compound	space group	system	functional	remark	result
Pb$_{2}$GaSbO$_{6}$	P4/mmm	+1.5% [110] uniaxial strain	DFT-PBEsol	-	energy difference ΔE with respect to the unstrained lattice 2.044 meV per atom; longitudinal stress in uniaxial tension (+) or compression (−) 3.672 GPa
Ba$_{4}$Hf$_{3}$ZrO$_{10}$S$_{2}$	P4mm	(001) plane strained biaxially by -1%	DFT-PBE	doubtful	energy difference ΔE with respect to the unstrained lattice 3.558 meV per atom
CoNbS$_{4}$	-	two-dimensional (2D) nanosheet, +1.5% uniaxial strain along the shortest lattice vector	DFT (LDA)	-	energy difference ΔE with respect to the unstrained lattice 1.583 meV per atom; uniaxial stress as force per unit width (positive for tension) 1.248 N/m
In2Ga4P5As	Cm	-1.2% uniaxial strain along [100]	PET-OMAD-S+D3(BJ) (machine-learned potential)	-	energy difference ΔE with respect to the unstrained lattice 1.007 meV per atom; longitudinal stress in uniaxial tension (+) or compression (−) -1.222 GPa
GeSi9	R3m	-3% biaxial strain in the (0001) plane	Tersoff (force field)	-	energy difference ΔE with respect to the unstrained lattice 24.96 meV per atom; average of the two in-plane principal stresses (tension taken as positive) -6.767 GPa
Sn$_{2}$Si$_{3}$CGe$_{4}$	R3m	(0001) plane strained biaxially by -1.5%	PET-OMAD-S (machine-learned potential)	-	energy difference ΔE with respect to the unstrained lattice 4.648 meV per atom; average of the two in-plane principal stresses (tension taken as positive) -2.379 GPa
Ru$_{11}$Rh	Amm2	(010) plane strained biaxially by -2.4%	GFN1-xTB (tight binding)	-	energy difference ΔE with respect to the unstrained lattice 24.56 meV per atom; average of the two in-plane principal stresses (tension taken as positive) -12.43 GPa
antifluorite sodium selenide	-	(110) plane strained biaxially by +2%	DFT (LDA)	-	energy difference ΔE with respect to the unstrained lattice 3.513 meV per atom; average of the two in-plane principal stresses (tension taken as positive) 1.055 GPa